First-principles data

With r2SCAN, we obtain for an O atom (bonded to 2 In and 1 Zn; 2.37 Å from the defect) at interstitial H (charge +1; as a hydroxyl; nearest metals Zn at 2.3 Å, Zn at 2.5 Å, In at 2.5 Å, In at 2.6 Å and In at 2.8 Å) in InGaZnO4 in the amorphous phase (remark: not checked against measurements; a learned potential made the glass; without the cell's charged background, about 0.2 eV higher per unit of positive charge; with the core hole its sign may differ) an O 1s binding energy shift in the initial-state approximation, relative to the O mean in the pristine film of -0.48 eV and a change in the atom's initial-state O 1s binding energy on introducing the defect of 0.03 eV.
With HSE06, we obtain for substitutional As on the Hf site (AsHf) in monoclinic HfO2 (No. 14) (net spin 1 μB at charge -2 and 0 μB at charge -3) (remark: one charge is never the lowest (negative U); the same atoms are lower as another defect) a generalised configuration coordinate offset ΔQ between the -2 and -3 charge states of 3.67 amu^½ Å and a largest atomic displacement between the -2 and -3 charge states of 0.24 Å.
With r2SCAN+rVV10, we obtain for the band of the N-C stretch of CH3 bonded to N (mixed with the skeletal bend at Hf bonded to three N and O; N-C stretch of CH2 bonded to C and N; the higher in wavenumber of 2 such; 2 modes per cell) at the reacting site before the step O-H* + O-Hf(NEtMe)3* → (O)2Hf(NEtMe)2* + HNEtMe (earlier: Hf(NEtMe)4 binds at O-H and loses NEtMe as HNEtMe) on amorphous SiO2 with a surface OH density of 4.1 nm⁻² (1.5 nm² cell) (remark: not checked against measurements; one small patch, and a learned potential made the glass) an IR intensity per cell with the field normal to the surface of 0.8 km/mol.
Calculations on Ag at the (10-12)[1-210] symmetric tilt grain boundary in hcp Ru (substituting for Ru 1.3 Å from the boundary plane, one solute atom per 0.69 nm²) with r2SCAN (remark: this method missed its lab check) yield a segregation energy relative to a substitutional site in bulk Ru (negative = favorable segregation) of -0.32 eV.
Calculations on the reaction Si2H6(g) + H* → SiH3* + SiH4(g) (exchange with a surface group; the molecule's Si atom gives one of its own H atoms to the leaving group, and takes the surface's) at a surface Si atom on H-passivated Si(001)-(2×1) with +3.0% biaxial in-plane strain (2.51 nm² cell) with transition-state theory on ωB97M-V//r2SCAN+rVV10 with a CCSD(T) cluster correction (remark: not checked against measurements) yield a log10[k(800 °C)/s⁻¹], starting from the adsorbed state of 3.8 and a log10[k(1000 °C)/s⁻¹], starting from the adsorbed state of 5.2.
Calculations on MoF6 on F-precovered Mo(110) (10.7 F/nm²) (1.12 nm² cell) with rev-vdW-DF2 (remark: the layer rearranges into a higher form than its reference, and a lower one may exist; the layer has a lower arrangement that the search missed) yield a shortest F–Mo bond length between adsorbate and surface of 2.12 Å and a maximum Mo-F bond length within the adsorbate of 2.17 Å.